Calculated properties

r2SCAN with semicore states run on non-crystalline InGaZnO4 formed by cooling at 270 kelvin per picosecond, Ga atom (bonded to 4 O at 1.83 to 1.87 Å), defect-free, melt-quenched sample 3 (remark: such values missed their lab check; a learned potential made the glass; the sign means little, as η is near 1) finished: quadrupole coupling C_Q of ⁷¹Ga = -17.1 MHz